First-principles data

Within r2SCAN+U, orthorhombic Fe$_{3}$Ag$_{2}$O$_{2}$F$_{7}$ in Ima2, orthorhombic is found to have a maximum atomic magnetic moment μ$_{max}$ of 3.88 μB, a saturation magnetic polarisation J$_{s}$ of 0.00 T and an energy gain of the FM state over the most stable alternative spin configuration of -210 meV per magnetic atom.
CrPd in Cmcm was studied in GGA-PBE, where its ΔE$_{f}$ equals 0.09 eV/atom.
Within constrained RPA (on r2SCAN's bands without spin), orthorhombic Rb$_{2}$VO$_{8}$P$_{2}$ in Pnma, orthorhombic is found to have an energy needed to transfer an electron from one ion to another, normalized by its orbitals' broadening from hopping of 42.49, a cRPA U/W ratio of the frontier d bands of 39.85 and an on-site Coulomb repulsion U in the frontier d bands from constrained RPA of 5.5 eV.
TlAsO2 in Cc was studied in r2SCAN+rVV10, where its ΔE$_{f}$ equals -1.16 eV/atom.
Within r²SCAN, tetragonal TaTl$_{2}$RbS$_{4}$ in I$\bar{4}$2m, tetragonal is found to have a volume per atom of 30.2 Å³/atom.
Within HSE, GaAsO3 in P-1 is found to have a calculated band-gap energy of 4.90 eV.
orthorhombic NdTeI in Pmmn, orthorhombic was studied in GGA-PBE, where its volume per atom equals 47.4 Å³/atom.
tetragonal GaIn$_{2}$F$_{5}$ in P4/mmm, tetragonal was studied in r²SCAN, where its volume per atom equals 18.6 Å³/atom.
Sr2Ge2F in C2/m was studied in PET-MAD, harmonic, on a structure that the potential relaxed and DFT didn't, where its lowest Γ-point optical phonon frequency from a machine-learned potential (negative if imaginary) equals 67 cm⁻¹, its highest Γ-point phonon frequency without LO-TO splitting (machine-learning potential) equals 277 cm⁻¹, its minimum phonon frequency over cell-doubling q-points with a machine-learned interatomic potential (negative values denote imaginary frequencies) equals 29 cm⁻¹, its most negative phonon frequency (MLIP, 0 if no imaginary modes) equals 0 cm⁻¹, its upper limit of the phonon spectrum predicted by an ML potential equals 277 cm⁻¹ and its ⟨ω$_{ph}$⟩ (ML potential) equals 145 cm⁻¹.
In experiments on Li2ZnGeS4 (α, orthorhombic), the density is 2.922 g/cm³ (X-ray density). Within r²SCAN, Li2ZnGeS4 in Pc is found to have a volumetric mass density of 2.90 g/cc and a crystal binding energy relative to isolated atoms of 3.58 eV/atom.
TaMnSb2 in P-3m1 was studied in r²SCAN, where its volumetric mass density equals 9.12 g/cc, its energy relative to competing phases equals 151 meV atom⁻¹, its crystal binding energy relative to isolated atoms equals 4.14 eV/atom and its total DOS at the Fermi energy equals 0.26 per eV per atom.
Within r2SCAN+rVV10, cubic GdAgRb$_{2}$Cl$_{6}$ in Fm$\bar{3}$m, cubic is found to have a volumetric mass density of 3.61 g/cc, an energy relative to competing phases of 42 meV atom⁻¹ and a crystal binding energy relative to isolated atoms of 3.84 eV/atom.
Within r²SCAN, hexagonal Sr$_{2}$Li$_{11}$O$_{3}$N$_{3}$ in P$\bar{6}$m2, hexagonal is found to have a volumetric mass density of 2.90 g/cc and a crystal binding energy relative to isolated atoms of 3.48 eV/atom.
Within r²SCAN, ThUO2N2 in R-3m is found to have a ΔE$_{f}$ of -2.76 eV/atom.
Within r²SCAN, orthorhombic Y$_{2}$Te$_{3}$ in Immm, orthorhombic is found to have a ΔE$_{f}$ of -1.60 eV/atom.
Within r2SCAN+rVV10, rhombohedral Mo$_{3}$VTlS$_{8}$ in R$\bar{3}$m, rhombohedral is found to have a calculated band-gap energy of 1.05 eV.
Within r2SCAN+rVV10, tetragonal In$_{2}$NaRbTe$_{4}$ in P4/mcc, tetragonal is found to have a calculated band-gap energy of 1.11 eV.
Li3BAs2Se8 in P-4 was studied in r²SCAN, where its calculated band-gap energy equals 1.26 eV.
Within GGA-PBE, trigonal ZnLi$_{7}$Si in P$\bar{3}$m1, trigonal is found to have a ΔE$_{f}$ of -0.17 eV/atom.
Within GGA-PBE, cubic SnRhNb$_{6}$ in Pm$\bar{3}$, cubic is found to have a ΔE$_{f}$ of -0.18 eV/atom.
Within GGA-PBE, rhombohedral LuRbTe$_{2}$ in R$\bar{3}$m, rhombohedral is found to have a net magnetic moment μ of 0.00 Bohr magnetons per atom.
monoclinic TcGaI$_{4}$Cl$_{3}$ in P2$_{1}$/m, monoclinic was studied in r2SCAN+rVV10, where its volumetric mass density equals 4.52 g/cc, its energy relative to competing phases equals 47 meV atom⁻¹ and its crystal binding energy relative to isolated atoms equals 2.83 eV/atom.
Within PBEsol+U+V, CoSeO3·H2O in P21, monoclinic (element: Co) is found to have a mean Hubbard parameter U from linear-response calculations of 7.82 eV, an average intersite interaction V with the ligands from linear-response theory of 0.90 eV and a d-state share of the valence band edge calculated with PBEsol+U+V of 8 %.
Cs2WO3Te in Cmc21 was studied in r2SCAN+rVV10, where its net magnetic moment μ equals 0.00 Bohr magnetons per atom.